DFT results

* rhombohedral Mn₂InCr₃Se₈ [R3̄m, no. 166]: DFT-HSE06 calculated Eg 1.02 eV
* Cd4ZnO5 [R3m]: DFT-r2SCAN aa component of the lattice thermal conductivity tensor at 300 K (BTE with r2SCAN force constants) 7.62 W/mK, b-axis κl at T = 300 K obtained by solving the BTE with the r²SCAN functional 7.62 W/mK, c-axis phonon thermal conductivity κph at T = 300 K (Boltzmann transport equation, r²SCAN meta-GGA) 4.41 W/mK, Λ50 at 300 K (phonon BTE, r2SCAN) 19.2 nm, mean κ_lat at 300 K with no phonon–isotope scattering (r2SCAN phonon BTE) 6.67 W/mK, 4ph scattering rate Γ_4ph normalised by the total rate for heat-carrying modes at 300 K (BTE with r2SCAN force constants) 20.6 %